According to r2SCAN, RuSi in Pm-3m (in uniaxial strain normal to (110), lateral lattice held) has a volume change at 1.2% tensile strain of 1.2 %, a volume change at 3% tensile strain of 3.0 % and a volume change at 6% tensile strain of 6.0 %.
According to r2SCAN, an ordered alloy with P on 1 of 16 Cu sites in Cu in Fm-3m (neutral Cu15P cell of symmetry Im-3m, in tension along [110], other stresses relaxed) has a volume change at 10% tensile strain of 1.4 %.
According to r2SCAN, TaAl₃ in I4/mmm (D022 structure, in uniaxial strain normal to (001), lateral lattice held) (remark: past the first instability in r2SCAN) has a volume change at 18% tensile strain of 18.0 %, a volume change at 21% tensile strain of 21.0 %, a volume change at 24% tensile strain of 24.0 %, a volume change at 27% tensile strain of 27.0 % and a volume change at 30% tensile strain of 30.0 %.
According to r2SCAN, SiO2 in P41212 (α-cristobalite structure, in shear on (011) along [100], other stresses relaxed) has a relative volume change at 21% shear strain of -6.2 %, a relative volume change at 24.5% shear strain of -7.8 %, a relative volume change at 28% shear strain of -9.4 %, a relative volume change at 31.5% shear strain of -10.9 %, a relative volume change at 35% shear strain of -12.2 % and a relative volume change at 38.5% shear strain of -13.4 %.
According to r2SCAN, SiC in F4̄3m (in compression along [110], other stresses relaxed) (remark: past the first instability in r2SCAN) has a dilatation ΔV/V0 at an applied compressive strain of 24% of -14.3 %.